DFT results

According to r2SCAN+rVV10, rutile VO2 (space group P42/mnm) has a largest atomic moment of 0.88 μB, a magnetisation of 0.40 T, a size of the spin polarisation at Fermi level of 100 % and a lead of parallel spins over the best other order of 76 meV per magnetic atom. At the r2SCAN+rVV10 level, AuCrSeS (space group R3m) shows a largest atomic moment of 2.76 μB, a magnetisation of 0.00 T and a lead of parallel spins over the best other order of -4 meV per magnetic atom. According to r²SCAN, La3N2 (space group Immm) (remark: the magnetic order is undecided) has a largest atomic moment of 0.03 μB, a magnetisation of 0.04 T and a size of the spin polarisation at Fermi level of 3 %. According to r2SCAN+rVV10, Ga2CrS4 (space group C2/m) has a largest atomic moment of 3.27 μB, a magnetisation of 0.00 T and a lead of parallel spins over the best other order of -22.7 meV per magnetic atom. According to r²SCAN, BaTbFe2O5 (space group Pmma) (remark: 4f moments left out) has a largest atomic moment of 3.59 μB, a magnetisation of 0.00 T and a lead of parallel spins over the best other order of -168 meV per magnetic atom. According to r²SCAN, Y2RuSi2 (space group C2/m) has a largest atomic moment of 0.09 μB, a magnetisation of 0.03 T, a size of the spin polarisation at Fermi level of 45 % and a lead of parallel spins over the best other order of 6 meV per magnetic atom. According to r²SCAN, PaP2S6 (space group R-3) (remark: the magnetic order is undecided) has a largest atomic moment of 0.96 μB, a magnetisation of 0.05 T and a lead of parallel spins over the best other order of 0.0 meV per magnetic atom. According to r²SCAN, AmCl3 (space group P63/m) has a largest atomic moment of 5.84 μB, a magnetisation of 0.69 T and a lead of parallel spins over the best other order of 2 meV per magnetic atom.